DFT results

Formula; Symmetry; Case; Theory; Result
TlCoCl3 (thallium cobalt trichloride); P63/mmc, No. 194; (10-10) facet, thickness t = 5.9 Å; PBEsol+SOC; "density of electronic states g(E) within roughly 0.2 eV on either side of the Fermi level 0.846 states/eV per atom; max. atomic spin moment ms 2.450 Bohr magnetons; maximum magnitude of the site-projected orbital moment 0.151 Bohr magnetons"
Cs3KS2; P-4m2, No. 115; neutral Cs on the K site (Cs_K), pure-element reservoirs, 24-atom supercell; r²SCAN; formation enthalpy -0.10 eV